DFT results

Crystal  System  Theory  Remark  Result
clean TiN(100) surface  reaction [C2H5O]* + Mo(cht)(CO)3 → [C2H5O]Mo(cht)(CO)2* + CO (Mo(cht)(CO)3 = tricarbonyl(cycloheptatriene)molybdenum) at a full inhibitor layer of ethanol (bound by EtOH → C2H5O* + ½ H2; 6.7 per nm²), 1.78 nm² periodic slab, gas held at 10 Pa  transition-state theory on rev-vdW-DF2//r2SCAN+rVV10  not checked against measurements; from a constrained structure, not a true saddle; its electronic state is in doubt; with estimated vibrations  log10 k_fwd (k_fwd in s⁻¹, adsorbed reactant) at 250 °C -36.8
bare Mo(110)  reaction [C8H17O3P]H* + MoCl5 → [C8H17O3P]MoCl4* + HCl at a full inhibitor layer of octylphosphonic acid (bound by OctPO3H2 → PC8H18O3* + ½ H2; 5.9 per nm²), less one molecule per cell,, 1.54 nm² cell, gas at 10 Pa  transition-state theory on rev-vdW-DF2//r2SCAN+rVV10  not checked against measurements; a higher saddle may lie on the way; each molecule is taken to wait as the bound ion; from a constrained structure, not a true saddle; the reference layer relaxed to a lower form; with estimated vibrations  lg of the reactive collision probability at the surface at 400 °C -8.0
amorphous HfO₂ with 6.7 OH/nm²  reaction O-H* + Hf(NMe2)4 → O-Hf(NMe2)3* + HNMe2 (Hf(NMe2)4 = tetrakis(dimethylamido)hafnium) at a full inhibitor layer of (dimethylamino)dimethyl(3,3,3-trifluoropropyl)silane (bound by SiMe2(C2H4CF3)(NMe2) + H* → SiC5H10F3* + C2H7N; 1.7 per nm²), 1.19 nm² periodic slab, gas held at 10 Pa  transition-state theory on rev-vdW-DF2//r2SCAN+rVV10  not checked against measurements; a surface atom is drawn up, over an unknown barrier; from a constrained structure, not a true saddle; one patch of a glass that a learned potential made; the top may be a constrained point on the way into the layer; with estimated vibrations  log10 of net reaction events per site per second at 150 °C, disregarding competing reactions -10.9; log10 of net reaction events per site per second at 250 °C, disregarding competing reactions -9.9; log10 of net reaction events per site per second at 350 °C, disregarding competing reactions -9.3
tungsten (110) surface with an ordered (2×1) oxygen adlayer in three-fold hollows at half-monolayer coverage  reaction [C4H9S]* + Ru(EtCp)2 → EtCp* + [C4H9S]Ru(EtCp) (Ru(EtCp)2 = bis(ethylcyclopentadienyl)ruthenium) at a full inhibitor layer of butanethiol (bound by BuSH → C4H9S* + ½ H2; 5.3 per nm²), less one molecule per cell,, 1.70 nm² periodic slab, gas held at 10 Pa  transition-state theory on rev-vdW-DF2//r2SCAN+rVV10  not checked against measurements; a lower path may exist; from a constrained structure, not a true saddle; the final products' energy is unknown; the reference layer relaxed to a lower form; with estimated vibrations  log10 of net reaction events per site per second at 150 °C, disregarding competing reactions -51.6; log10 of net reaction events per site per second at 250 °C, disregarding competing reactions -41.9; log10 of net reaction events per site per second at 350 °C, disregarding competing reactions -35.3
Ru(0001) surface covered by a quarter monolayer of oxygen on hcp sites in a (2×2) pattern  reaction Ru(EtCp)2 → C14H17Ru* + H* (by C-H scission, with the H going to the surface's O; Ru(EtCp)2 = bis(ethylcyclopentadienyl)ruthenium) at a full inhibitor layer of aniline (bound by aniline → C6H6N* + ½ H2; 4.0 per nm²), less one molecule per cell,, 1.76 nm² periodic slab, gas held at 10 Pa  transition-state theory on r2SCAN+rVV10  not checked against measurements; an unconfirmed saddle; with estimated vibrations  log10 of the frequency factor for reaction of the adsorbed molecule in s⁻¹ at 250 °C 13.5; log10 k_fwd (k_fwd in s⁻¹, adsorbed reactant) at 250 °C 4.4
SiO₂(101) (α-cristobalite, OCH₃ coverage 4.9 nm⁻²)  reaction MoOCl4 → MoOCl4* (with its Mo=O added across a bond of the surface's Si, which opens), 1.63 nm² supercell  HSE06-D3(BJ)//r2SCAN+rVV10  r2SCAN+rVV10 missed its lab check on barriers  energy barrier with respect to the adsorbed state 3.24 eV; saddle-point energy relative to the isolated reactants 2.49 eV
clean Cu(111)  (benzene)(1,3-cyclohexadiene)ruthenium adsorbed, 0.88 nm² supercell  optB88-vdW//r2SCAN+rVV10  not checked against measurements  molecular adsorption energy (negative if bound) -0.81 eV
amorphous Al₂O₃ with 7.2 OH/nm²  reaction C4H11O3Si* + H2 → Si(nBu)(OH)3 + H* at a full inhibitor layer of butyltrihydroxysilane (bound by Si(nBu)(OH)3 + OH* → SiC4H11O3* + H2O; 3.6 per nm²), 1.11 nm² periodic slab, gas held at 10 Pa  transition-state theory on HSE06-D3(BJ)//r2SCAN+rVV10  r2SCAN+rVV10 missed its lab check on layers' densities and losses; one patch of a glass that a learned potential made; the slab has a lower form  log10 of net reaction events per site per second at 150 °C, disregarding competing reactions -24.8; log10 of net reaction events per site per second at 250 °C, disregarding competing reactions -19.5; log10 of net reaction events per site per second at 350 °C, disregarding competing reactions -16.0; log10 of net reaction events per site per second at 450 °C, disregarding competing reactions -13.6
amorphous MoO3 with 4.1 OH per nm² (a model of molybdenum's native oxide), carrying the product of O-H* + Ru(C6H6)(chd) → O-Ru(C6H6)(chd·H)*  reaction Ru(C6H6)(chd·H)* + H2 → RuH(C6H6)* + chd·H2, 1.46 nm² cell  HSE06-D3(BJ)//r2SCAN+rVV10  not checked against measurements; one patch of a glass that a learned potential made; the precursor's own reaction is doubtful  reaction energy to the adsorbed products, relative to the separated reactants 1.07 eV; E(separated products) − E(separated reactants) 1.99 eV; reaction energy from the separated reactants to the separated products, with the surface annealed 1.74 eV; product desorption energy 0.92 eV
amorphous Si₃N₄ film surface with NH₂ and NH site densities of 4.3 and 4.3 nm⁻², respectively  reaction N-H* + HfCp(NMe2)3 → N-Hf(C5H5)(NMe2)2* + HNMe2 (HfCp(NMe2)3 = (cyclopentadienyl)tris(dimethylamido)hafnium), 1.16 nm² supercell  ωB97M-V//r2SCAN+rVV10  r2SCAN+rVV10 missed its lab check on barriers; its edge-sharing tetrahedra may be unusually reactive; one patch of a glass that a learned potential made; the slab has a lower form  saddle-point energy relative to the isolated reactants -0.54 eV
disordered RuO2 layer on Ru(0001), with 3.8 OH per nm² (a model of ruthenium's native oxide)  reaction C3H9Si* + H2O → C3H10OSi + H* at a full inhibitor layer of (dimethylamino)trimethylsilane (bound by SiMe3(NMe2) + H* → SiC3H9* + C2H7N; 2.5 per nm²), 1.57 nm² cell  RPBE//r2SCAN+rVV10  r2SCAN+rVV10 missed its lab check on layers' densities and losses; a higher saddle may lie on the way; a lower path may exist; its electronic state is in doubt; one patch of a glass that a learned potential made  energy barrier with respect to the adsorbed state 1.94 eV; saddle-point energy relative to the isolated reactants 1.75 eV